According to r²SCAN+DMFT at 600 K with a fixed double counting, paramagnetic, with an assumed rate for phonons, Mn₈GeSbTe₄ (space group Cmmm, #65) (double counting: fixed, bands: r2scan, kelvin: 600) has a resistivity at 600 K by DMFT of 1427 μΩ cm and a paramagnet's Seebeck coefficient at 600 K by DMFT of -46 μV/K. At the Boltzmann equation in r²SCAN+rVV10 level, CaPbSnTe3 (space group Imm2) (temperature: 300) shows a mean lattice thermal conductivity at 300 K by the Boltzmann equation in r2SCAN of 1.03 W/(m K), a lattice thermal conductivity in its worst direction at 300 K by the Boltzmann equation in r2SCAN of 0.70 W/(m K), a ratio of the best direction's lattice thermal conductivity to the worst's at 300 K by the Boltzmann equation in r2SCAN of 2.32, a mean width of the phonons, as a share of their frequency, at 300 K by the Boltzmann equation in r2SCAN of 6.66 % and a share of the lattice thermal conductivity that is tunnelling between modes at 300 K by the Boltzmann equation in r2SCAN of 20.70 %.